Calculated properties

compound; case; functional; remark; equilibrium charge state at EF = E_VBM of monolayer WS2 [e]; charge state with the lowest formation energy for EF at the CBM of ML WS2 [e]
S vacancy plus F close to the interface between amorphous HfO2 and a WS2 monolayer; z = 1.5 Å into the WS2 monolayer, with z = 0 at interface 1; r²SCAN+rVV10; "one site in one model; shallow levels aren't counted; includes a wider rearrangement of the stack; its depth differs with its charge"; 1; -2